- triclinic SnInPt₂Ba in P-1, neutral C interstitial defect (Cᵢ), 30 atoms per supercell: r2SCAN density of states within about 0.4 eV of the Fermi level 0.505 states/eV per atom
- tetragonal Ga₂NbMg in P4/mmm, neutral Mg vacancy (V_Mg), 32 atoms per supercell: PBEsol density of states within about 0.4 eV of the Fermi level 0.523 states/eV per atom
- hexagonal Rh₆SrGeAs₃ in P-6m2, neutral Ge on the As site (Ge_As), 33 atoms per supercell: PBEsol density of states within about 0.4 eV of the Fermi level 0.448 states/eV per atom
- InGaBP3 in Cm, (010) surface, 3.7 Å film: LDA electron affinity 3.98 eV
- IrPt5Pd4Si5 in C2, middle pair: r2SCAN lattice constant a 5.685 Å, lattice constant b 28.26 Å, lattice constant c 5.691 Å, shortest distance between the two Ir atoms 3.999 Å
- monoclinic Cd₄Sr₆GeP₇ in C2/m, two dopants in close proximity: r2SCAN shortest distance between the two Ge atoms 2.347 Å
- monoclinic HgSn₅Se₆ in C2/m, neutral Se vacancy (V_Se) (site 1 of 2), 36 atoms per supercell, pure elements as reference: LDA defect formation energy 0.74 eV
- cubic Ga₄Rh₄Zr₃HfMg₄ in P-43m: PET-OMat-S (machine-learned potential) transverse speed of sound in a polycrystal 2.377 km/s, elastic Debye temperature 307.4 K
- tetragonal PtTl₂Cl₅Br(100) surface in I4mm, d_slab = 13.8 Å: BEEF-vdW electron affinity 5.48 eV
- tetragonal SnIn₂Rh₂(100) surface in P4/mbm, d_slab = 3.5 Å: rev-vdW-DF2 work function 4.30 eV
- orthorhombic Cu₅Pt₆As in Immm, neutral Pt vacancy (V_Pt) (next to 1 As, 7 Cu and 4 Pt), 36 atoms per supercell: r2SCAN mean outward shift of the defect site's first shell of neighbours -0.061 Å, largest shift of a host atom 0.249 Å
- Gd2OS2 in P21/c: PBEsol net moment 2.80 μB/atom
- rhombohedral AlCoF₆(10-10) surface in R-3, d_slab = 7.2 Å: HSEsol computed band gap 3.04 eV
- tetragonal BiPd₆Ta in P4/mmm: PBEsol+DMFT largest lasting moment of a d shell in the paramagnet 0.028 μB, largest instantaneous moment of a d shell 0.744 μB
- rhombohedral Bi₂AuPd₃Sb₆ in R-3: PET-OMat-S (machine-learned potential) energy of formation -0.23 eV/atom
- orthorhombic Cd₄Mg₂SeTe₅ in Pmm2, neutral Te vacancy (V_Te) (site 4 of 5), 24 atoms per supercell: PBEsol computed widest gap near the Fermi level 1.049 eV, computed gap between filled and empty levels 1.049 eV
- orthorhombic Ga₄InAs₄Sb(100) surface in Imm2, d_slab = 6.2 Å: N12 (remark: doubtful: it includes the strain energy of another functional's geometry) surface energy 0.54 J/m2
- orthorhombic SnPd₅ in Cmmm, neutral Sn on the Pd site (Sn_Pd) (site 1 of 3), 36 atoms per supercell: HISS density of states within about 0.4 eV of the Fermi level 0.322 states/eV per atom
- monoclinic BaN₃Cl in P2₁/m: PBEsol+D3 computed band gap 4.24 eV
- rhombohedral Bi₄As₃ in R-3m, neutral As self-interstitial (Asᵢ), 28 atoms per supercell: r2SCAN+D4+SOC density of states within about 0.4 eV of the Fermi level 0.451 states/eV per atom
- orthorhombic CuAsSe in Pnma, neutral Cu self-interstitial (Cuᵢ), 24 atoms per supercell, pure elements as reference: PET-OMat-S (machine-learned potential) defect formation energy 1.10 eV
- trigonal Bi₂CaO₆(11-20) surface in P-31m, d_slab = 8.3 Å: LDA electron affinity 6.58 eV
- hexagonal Al₃AuIr₂Zr₃(10-10) surface in P-62m, d_slab = 12.6 Å: PBEsol work function 4.03 eV
- tetragonal RhIr₂(001) surface in I4₁/amd, d_slab = 11.4 Å: r2SCAN computed band gap 0.00 eV